* tetragonal Cu2AgAu3(110) (P4/mmm), 8.0 Å film: r2SCAN vacuum work function 4.82 eV
* Sr4Sb2N, (100) film, about 10 Å thick (on the ordered crystal's own axes), with P for the outermost Sb: AM05 (remark: doubtful) vacuum work function 2.17 eV
* tetragonal SnLaMg(100) (P4/nmm), 4.6 Å film: HSE06 vacuum work function 3.19 eV
* K2PtAs2 (Cmcm), (100) surface, 9.5 Å film: LDA (remark: doubtful) vacuum work function 2.53 eV